An O atom (bonded to 1 Ga and 2 Zn; 3.01 Å from the defect) at an O vacancy holding one H (charge +1; as H on metal; the missing O was bonded to 2 Ga and 1 Zn; nearest metals Ga at 1.8 Å, Zn at 2.3 Å, Ga at 2.3 Å, Zn at 3.1 Å and Ga at 3.1 Å) in amorphous phase of In-Ga-Zn-O with 1:3:6 cation stoichiometry was studied in HSE06 on r2SCAN geometries (remark: such values missed their lab check; a learned potential made the glass), where its quadrupole coupling C_Q of ¹⁷O equals 5.21 MHz.

An O atom (bonded to 2 In and 2 Ga; 2.75 Å from the defect) at an O vacancy holding two H (charge +2; as one H on metal and a hydroxyl; the missing O was bonded to 3 In and 1 Zn; nearest metals In at 2.0 Å, In at 2.3 Å, In at 2.4 Å, Zn at 2.4 Å and Zn at 3.0 Å) in amorphous InGaZnO4 was studied in LAK on r2SCAN geometries (remark: such values missed their lab check; a learned potential made the glass), where its quadrupole coupling C_Q of ¹⁷O equals 1.78 MHz.

Within LAK on r2SCAN geometries, an O atom (bonded to 2 In, 1 Ga and 1 Zn; 2.43 Å from the defect) at an O vacancy (charge +2; the missing O was bonded to 3 In and 1 Ga; nearest metals Ga at 2.1 Å, In at 2.3 Å, In at 2.4 Å, In at 2.8 Å and Zn at 2.9 Å) in amorphous In-Ga-Zn oxide (In:Ga:Zn = 3:2:1) (remark: such values missed their lab check; a learned potential made the glass; includes a lasting rearrangement of the glass; the sign means little, as η is near 1) is found to have a quadrupole coupling C_Q of ¹⁷O of -2.85 MHz.

Within LAK on r2SCAN geometries, an O atom (bonded to 2 Ga and 1 Zn; to 1 In and 2 Zn without the defect; 3.52 Å from the defect) at interstitial H (charge -1; as a hydroxyl; nearest metals Ga at 2.3 Å, In at 2.4 Å, Ga at 2.6 Å, Zn at 2.6 Å and In at 2.6 Å) in amorphous phase of In-Ga-Zn-O with 1:2:1 cation stoichiometry (remark: such values missed their lab check; a learned potential made the glass; metals trap two of the electrons, and in HSE06 such forms are almost never as stable as charge +1; includes a lasting rearrangement of the glass) is found to have a quadrupole coupling C_Q of ¹⁷O of 4.93 MHz.